DFT (r2SCAN) predicts that K3BN2 in R-3c has a r2SCAN gap without the coupling of 2.27 eV.
DFT (r2SCAN) gives Cs2TeO2F4 in C2/m a r2SCAN gap without the coupling of 3.93 eV.
DFT (r2SCAN) predicts that C7H8AgN5O3 in P-1 has a r2SCAN gap without the coupling of 2.12 eV.
DFT (r2SCAN) predicts that yttrium(III) telluride (Y2Te3) in Fddd has a r2SCAN gap without the coupling of 0.89 eV.
DFT (r2SCAN) gives Ga3AsSe3 in Cm a r2SCAN gap without the coupling of 0.82 eV. In the lab, Ga2.25As0.75Se2.25 (alloy, sphalerite, F-43m) shows a band gap of 1.7 eV (conductivity and Hall vs temperature).
DFT (r2SCAN) predicts that ZnSrPoO5 in C2/c has a r2SCAN gap without the coupling of 1.06 eV.
DFT (r2SCAN) predicts that magnesium cyanamide (MgCN2) in Pnma has a r2SCAN gap without the coupling of 4.91 eV.
DFT (r2SCAN) predicts that Ba3SeS2 in Immm has a r2SCAN gap without the coupling of 2.45 eV.